formula; space group; system; method; remark; result
Hf2Ti2C3N; R-3m, no. 166; neutral Ti vacancy, periodic cell with 32 atoms; rev-vdW-DF2; -; DOS near E_F (about ±0.4 eV) 0.220 states/eV per atom
YPd2Si; Pnma, no. 62; (100)-oriented surface, 10.9 Å thick layer; rMS-RPBEl; -; DOS near E_F (about ±0.2 eV) 0.565 states/eV per atom
LaTa2Ir2; I4/mmm; neutral La vacancy, 25-atom cell; HSE06 hybrid DFT; -; DOS near E_F (about ±0.4 eV) 0.522 states/eV per atom
BaIrRhB2; I-4m2; neutral H interstitial, 25-atom cell, from the pure elements; PET-MAD-S 1.6 (machine-learned potential); -; energy of formation -0.6 eV
Co2Cu5Al5; P3m1, no. 156; -; EAM (force field); doubtful: it relaxed to a cell whose proportions differ from the given one's by over 8%; "Voigt–Reuss–Hill shear modulus 27.44 GPa; E_VRH 74.35 GPa; c11 118.9 GPa; c12 74.31 GPa; c13 57.58 GPa; c33 150.9 GPa"
RbGaSbH; P3m1, no. 156; neutral Ne interstitial defect, 36-atom simulation cell, with respect to the elemental phases; HSE06 hybrid DFT; doubtful: it includes the strain energy of another functional's geometry; energy of formation 0.7 eV
Ru5PdGa6; C2/m, no. 12; -; optPBE-vdW; -; DOS near E_F (about ±0.4 eV) 0.614 states/eV per atom
MgSiPAs; Cc; -; SCAN; -; harmonic mean of the directional hole effective masses 0.319 m0